Simulation summary

| crystal | functional | remark | standard deviation over samples of the +1/-1 transition level, between each charge's most stable site [eV] |
|---|---|---|---|
| amorphous indium hafnium oxide (In:Hf = 5:1 in atomic ratio) with interstitial hydrogen | DFT-HSE06 | a learned potential made the glass; not checked against measurements; the RPA puts such levels lower in energy; some of its traps are shallow in r2SCAN, and may ionise in a larger cell | 0.22 |